Calculated properties

Formula, Theory, Remark, Thermochemical threshold Eth(0 K) [eV]
gas-phase ion-pair formation e⁻ + SiH3(NHMe) → SiH3⁻ + NHMe⁺ (rearranged) + e⁻, r2SCAN-D4//ωB97X-D3(BJ), not checked against measurements, 8.65